formula  symmetry  case  functional  remark  result
Al1 As4 B1 Ga2  P3m1, no. 156  -  r²SCAN  doubtful: it includes the strain energy of another functional's geometry  formation energy per atom -0.2 eV atom⁻¹
Hg1 Mg2 S1 Se2  Imm2, no. 44  -  MACE-MPA-0 (machine-learned potential)  -  VRH shear modulus G 16.33 GPa; aggregate Young's modulus Y (VRH) 43.76 GPa
Al1 B2 N3  Cmc2_1, no. 36  -  PBE0@PBE  -  calculated band gap 6.3 eV
Al1 Ca1 La1 O4  I4mm, no. 107  -  SevenNet-0 (machine-learned potential)  -  volume 12 A^3/atom
Ge3 Hf1 O8  P-42m, no. 111  -  GGA-PBEsol  -  calculated band gap 1.7 eV
Hf3 O8 W1  P2/m, no. 10  -  r²SCAN  -  ⟨d_NN⟩ (Hf site, 6-fold coordination) 2.074 Å
Mg2Zn3Cd3O8  Pm  -  GGA-PBEsol  -  calculated direct gap E_g,dir 0.499 eV
O4 Si1 Zr1  F-43m, no. 216  -  GGA-PBE  doubtful  harmonic average of the effective mass of holes over crystal directions 2.104 m_e
ordered GaTe0.5Se0.5  -  freestanding sheet  LDA  -  calculated direct gap E_g,dir 1.137 eV
Hg5S3Se2  I-4m2  on the lattice of Cd5S3Se2  GGA-PBEsol  -  elastic constant C44 20.85 GPa; Poisson's ratio from the Hill-averaged bulk and shear moduli 0.401; aggregate compressional wave velocity V_P 3.205 km/s; aggregate shear-wave velocity V_S 1.301 km/s; Debye temperature from elastic constants 148.0 K
Cu5NiSn2  Pm  +1.6% uniaxial strain along [001], other dimensions held  PET-OMat-S (machine-learned potential)  -  energy relative to the unstrained structure 1.764 meV atom⁻¹; uniaxial stress (tension positive) 2.429 GPa
Cl5 I1 Li6  Cmmm, no. 65  -  GGA-PBE  -  harmonic average of the effective mass of holes over crystal directions 0.996 m_e
La1 O4 Ta1  Cmmm, no. 65  -  HSE  -  calculated direct gap E_g,dir 4.272 eV
ordered Ge0.5Si0.5O2  P-42_1m, no. 113  +1.5% uniaxial deformation along [001]  GGA-PBEsol  -  volume 9 A^3/atom
Al16 Dy6 Mn7  I4/mmm, no. 139  -  GGA-PBE  -  volume 18 A^3/atom
Cr1 Mo1 Te6  Fm-3m, no. 225  -  PET-OMat-S (machine-learned potential)  without LO-TO splitting  highest-frequency Γ mode without LO–TO splitting 165 cm^-1